According to DFT (r2SCAN), an O atom (bonded to 5 In; 2.35 Å from the defect) at an O vacancy holding one H (charge +1; as H on metal; the missing O was bonded to 3 In; nearest metals In at 2.1 Å, In at 2.2 Å, In at 2.3 Å, In at 3.1 Å and In at 3.2 Å) in amorphous In2O3 (remark: such values missed their lab check; a learned potential made the glass) has a ¹⁷O C_Q of -3.18 MHz and an electric-field-gradient (EFG) asymmetry η of 0.26.
According to DFT (r2SCAN), an O atom (bonded to 4 In; 3.97 Å from the defect) at interstitial H (charge -1; as a hydroxyl; nearest metals Zn at 2.5 Å, In at 2.7 Å, In at 2.9 Å, In at 2.9 Å and In at 3.1 Å) in non-crystalline In-Zn oxide of metal composition In:Zn = 5:1 (remark: such values missed their lab check; a learned potential made the glass; it may ionize in a larger cell; metals trap two of the electrons, and in HSE06 such forms are almost never as stable as charge +1; includes a lasting rearrangement of the glass) has a ¹⁷O C_Q of 2.96 MHz and an electric-field-gradient (EFG) asymmetry η of 0.50.
At the HSE06 on r2SCAN geometries level, an O atom (bonded to 3 Ga; 3.88 Å from the defect) at an O vacancy holding one H (charge +1; as H on metal; the missing O was bonded to 1 Ga and 2 Zn; nearest metals Zn at 2.0 Å, Ga at 2.1 Å, Zn at 2.3 Å, Ga at 2.9 Å and Ga at 3.2 Å) in non-crystalline Ga-Zn oxide of metal composition Ga:Zn = 1:1 (remark: such values missed their lab check; a learned potential made the glass) shows a ¹⁷O C_Q of 5.58 MHz.
According to DFT (r2SCAN), an O atom (bonded to 2 Ga and 1 Zn; 2.40 Å from the defect) at an O vacancy with one H 2.7 Å away (charge -1; as H on metal; the missing O was bonded to 1 Ga and 2 Zn; the metals nearest to the vacant site are Ga at 1.4 Å, Zn at 1.8 Å, Ga at 2.9 Å, Zn at 3.4 Å and Ga at 3.7 Å) in reduced-density amorphous InGaZnO$_{4}$ (ρ = 5.53 g cm⁻³) (remark: such values missed their lab check; a learned potential made the glass; metals trap two of the electrons, and in HSE06 such forms are almost never as stable as charge +1) has a ¹⁷O C_Q of 4.15 MHz and an electric-field-gradient (EFG) asymmetry η of 0.76.
At the DFT (r2SCAN) level, an O atom (bonded to 4 Ga; 2.47 Å from the defect) at an O vacancy with one H 3.6 Å away (charge -1; as H on metal; the missing O was bonded to 1 In and 2 Ga; the metals nearest to the vacant site are In at 1.5 Å, Ga at 1.7 Å, In at 2.5 Å, Ga at 3.0 Å and Ga at 3.3 Å) in non-crystalline In-Ga oxide of metal composition In:Ga = 1:2 (remark: such values missed their lab check; a learned potential made the glass; metals trap two of the electrons, and in HSE06 such forms are almost never as stable as charge +1) shows a ¹⁷O C_Q of -3.47 MHz and an electric-field-gradient (EFG) asymmetry η of 0.46.
At the DFT (r2SCAN) level, an O atom (bonded to 3 In and 1 Zn; 2.66 Å from the defect) at an O vacancy holding one H (charge +1; as H on metal; the missing O was bonded to 3 In; nearest metals In at 2.1 Å, In at 2.2 Å, In at 2.5 Å, Zn at 3.1 Å and Zn at 3.1 Å) in non-crystalline In-Zn oxide of metal composition In:Zn = 2:1 (remark: such values missed their lab check; a learned potential made the glass) shows a ¹⁷O C_Q of 1.23 MHz and an electric-field-gradient (EFG) asymmetry η of 0.84.
According to DFT (r2SCAN), an O atom (bonded to 3 Ga; 2.72 Å from the defect) at an O vacancy (charge +2; the missing O was bonded to 3 Ga; nearest metals Ga at 1.6 Å, Ga at 2.4 Å, Ga at 3.1 Å, In at 3.3 Å and Ga at 3.6 Å) in non-crystalline In-Ga oxide of metal composition In:Ga = 1:5 (remark: such values missed their lab check; a learned potential made the glass; includes a lasting rearrangement of the glass) has a ¹⁷O C_Q of 5.49 MHz and an electric-field-gradient (EFG) asymmetry η of 0.81.
At the HSE06 on r2SCAN geometries level, an O atom (bonded to 1 In, 1 Ga and 1 Zn; 3.12 Å from the defect) at interstitial H (charge -1; as H on metal; nearest metals Zn at 1.6 Å, Zn at 1.7 Å, Ga at 3.0 Å, Ga at 3.1 Å and Zn at 3.6 Å) in In-Ga-Zn oxide (amorphous, 1:1:4 metal atomic ratio) (remark: such values missed their lab check; a learned potential made the glass; usually not the lowest form at this charge) shows a ¹⁷O C_Q of 5.45 MHz.